First-principles data

crystal	symmetry	case	theory	net magnetization [Bohr magnetons per atom]
FePt2(001)	I4/mmm	slab thickness = 17.0 Å	MS-B86bl	1.27
Sr4Mn3ReSi4	I-42m	-	GGA-PBEsol	0.56